compound; symmetry; method; remark; result
Pt5AlSn; P4/mmm; PBEsol+SOC; -; D(E) averaged from about 0.4 eV below to about 0.4 eV above E_F 0.513 states/eV per atom
Fe4Pt5; I4/mmm, No. 139; r2SCAN meta-GGA; doubtful: the cell's symmetry or starting geometry may have kept it from a lower structure; "average nearest-neighbor distance 2.647 Å; a 8.019 Å; c-axis lattice parameter 3.976 Å"